Simulation summary

Compound & Space group & Method & ΔHf [eV per atom] \\
\hline
CaAlAsO & P6_3mc, No. 186 & DFT-HSE06 & -1.99 \\
Sc4Fe3Ru & Im-3m, No. 229 & MACE-MPA-0 (machine-learned potential) & -0.15 \\
Rb2KZrOF5 & I4mm & SevenNet-l3i5 (machine-learned potential) & -3.12 \\
InAl5N6 & P31m, No. 157 & RPA@r²SCAN & -1.33 \\